Cu_{Fe} in Rh2FeSe4 (P-1, triclinic) (1-in-4 replacement) was studied in HSE06 hybrid DFT (remark: doubtful: it includes the strain energy of another functional's geometry), where its ΔE_sub equals -0.8 eV.